1. Hf$_{3}$PtS$_{2}$Se$_{6}$ in P2/m: PET-OMat-S+D3(BJ) (machine-learned potential) minimum optical phonon frequency ω$_{min}$ at the Γ point (imaginary modes negative) -41.55 cm-1
2. ZrNi3Ge2Si2 in Pm: SevenNet-l3i5 (machine-learned potential) minimum optical phonon frequency ω$_{min}$ at the Γ point (imaginary modes negative) 50.09 cm-1
3. Hf$_{2}$FeIr$_{2}$CoGa$_{2}$ in P$\bar{4}$m2: PBEsol minimum optical phonon frequency ω$_{min}$ at the Γ point (imaginary modes negative) 93.90 cm-1
4. AgC$_{5}$N$_{6}$H$_{3}$ in P2$_{1}$/c, +1.2% strain applied along the [001] axis: r2SCAN minimum optical phonon frequency ω$_{min}$ at the Γ point (imaginary modes negative) 18.20 cm-1, direction-averaged optical dielectric constant 3.536, direction-averaged n(0) 1.880
5. silver gallium oxide (AgGaO$_{2}$) in P3m1: PBEsol minimum optical phonon frequency ω$_{min}$ at the Γ point (imaginary modes negative) -42.97 cm-1
6. α-NbO2 in I41/a, -1% biaxial strain in the (001) plane: PBEsol minimum optical phonon frequency ω$_{min}$ at the Γ point (imaginary modes negative) 63.41 cm-1
7. YClAt$_{2}$ in R3m: PET-MAD-S 1.6+D3(BJ) (machine-learned potential) minimum optical phonon frequency ω$_{min}$ at the Γ point (imaginary modes negative) 43.30 cm-1
8. K$_{2}$ZrI$_{4}$Br$_{2}$ in I4/m: PBEsol minimum optical phonon frequency ω$_{min}$ at the Γ point (imaginary modes negative) -29.11 cm-1, direction-averaged optical dielectric constant 4.372, direction-averaged n(0) 2.091
9. Cu$_{2}$SnO$_{4}$ in C2/m: MACE-MPA-0 (machine-learned potential) minimum optical phonon frequency ω$_{min}$ at the Γ point (imaginary modes negative) 94.46 cm-1
10. C$_{16}$H$_{30}$Si$_{2}$ in P$\bar{1}$, pressurized to 2 GPa: PET-OMAD-S+D3(BJ) (machine-learned potential) minimum optical phonon frequency ω$_{min}$ at the Γ point (imaginary modes negative) 66.30 cm-1
11. CoNi$_{5}$ in Cmmm: EAM (force field) minimum optical phonon frequency ω$_{min}$ at the Γ point (imaginary modes negative) 185.8 cm-1
12. Sc$_{3}$SnP$_{2}$ in P6$_{3}$/mmc: PBEsol minimum optical phonon frequency ω$_{min}$ at the Γ point (imaginary modes negative) 56.53 cm-1
13. BaYNaSe$_{3}$ in Cmcm: MACE-MPA-0 (machine-learned potential) minimum optical phonon frequency ω$_{min}$ at the Γ point (imaginary modes negative) 42.27 cm-1
14. Ga$_{5}$P$_{2}$As$_{2}$Sb in R3m: GFN1-xTB (tight binding) minimum optical phonon frequency ω$_{min}$ at the Γ point (imaginary modes negative) 27.10 cm-1
15. CuGa$_{2}$Te$_{4}$ in P$\bar{4}$2m: HSE06 minimum optical phonon frequency ω$_{min}$ at the Γ point (imaginary modes negative) 58.95 cm-1
16. Er2TeS in R-3m: PET-OMat-S (machine-learned potential) minimum optical phonon frequency ω$_{min}$ at the Γ point (imaginary modes negative) 98.94 cm-1
17. ordered Ta$_{0.5}$Nb$_{0.5}$As in Imm2, (001)-plane biaxial strain: +1.2%: r2SCAN minimum optical phonon frequency ω$_{min}$ at the Γ point (imaginary modes negative) 129.8 cm-1
18. UNi$_{2}$Al$_{3}$ in P6/mmm: PBEsol (remark: not the ground state) minimum optical phonon frequency ω$_{min}$ at the Γ point (imaginary modes negative) 117.4 cm-1
19. Pd$_{4}$AuCuSn$_{2}$ in Pmmm, (001)-plane biaxial strain: -4.5%, cell clamped out of plane: r2SCAN minimum optical phonon frequency ω$_{min}$ at the Γ point (imaginary modes negative) 68.58 cm-1
20. Sr$_{2}$Si$_{3}$ in Cmcm: PET-OMat-S (machine-learned potential) minimum optical phonon frequency ω$_{min}$ at the Γ point (imaginary modes negative) -96.84 cm-1
21. MgAg2SiTe3S in P1: PBEsol minimum optical phonon frequency ω$_{min}$ at the Γ point (imaginary modes negative) 24.93 cm-1
22. HfInSn in Cmcm: PET-MAD-S 1.6 (machine-learned potential) minimum optical phonon frequency ω$_{min}$ at the Γ point (imaginary modes negative) 50.04 cm-1
23. Mn$_{2}$NiSi in I4/mmm: PBEsol minimum optical phonon frequency ω$_{min}$ at the Γ point (imaginary modes negative) 119.1 cm-1
24. IrCoSi$_{4}$ in R$\bar{3}$m: MACE-MPA-0 (machine-learned potential) minimum optical phonon frequency ω$_{min}$ at the Γ point (imaginary modes negative) 56.25 cm-1
25. BaAg$_{2}$HfSe$_{4}$ in I222: PBEsol minimum optical phonon frequency ω$_{min}$ at the Γ point (imaginary modes negative) 22.51 cm-1
26. C$_{14}$H$_{14}$N$_{4}$O$_{6}$ in P$\bar{1}$, pressurized to 1.5 GPa: r2SCAN+D3(BJ) minimum optical phonon frequency ω$_{min}$ at the Γ point (imaginary modes negative) 50.25 cm-1
27. Lu6ZnIn2 in P-62m: PET-OMat-S (machine-learned potential) minimum optical phonon frequency ω$_{min}$ at the Γ point (imaginary modes negative) 40.55 cm-1
28. B2Al3N3P2 in R3m: SevenNet-0 (machine-learned potential) minimum optical phonon frequency ω$_{min}$ at the Γ point (imaginary modes negative) 80.02 cm-1
29. Ba$_{3}$Mn$_{2}$O$_{7}$ in Imm2: SevenNet-l3i5 (machine-learned potential) (remark: doubtful) minimum optical phonon frequency ω$_{min}$ at the Γ point (imaginary modes negative) 69.84 cm-1
30. TiCoCu in I4mm: MACE-MPA-0 (machine-learned potential) minimum optical phonon frequency ω$_{min}$ at the Γ point (imaginary modes negative) 165.9 cm-1
31. 21H-silicon carbide, (0001)-plane biaxial strain: +1.5%: PBEsol minimum optical phonon frequency ω$_{min}$ at the Γ point (imaginary modes negative) 44.05 cm-1, direction-averaged optical dielectric constant 7.242, direction-averaged n(0) 2.691, birefringence (n$_{e}$ − n$_{o}$) 0.015; vs expt.: unstrained SiC (hexagonal (synthetic moissanite), P63mc): size of the birefringence = 0.043 (single crystal, at 589 nm); unstrained SiC (moissanite, P63mc): refractive index = 2.67; unstrained SiC (α): electronic permittivity = 6.7 (from n squared)
32. Mo$_{2}$RhAl in P4/mmm: HSE06 minimum optical phonon frequency ω$_{min}$ at the Γ point (imaginary modes negative) 130.0 cm-1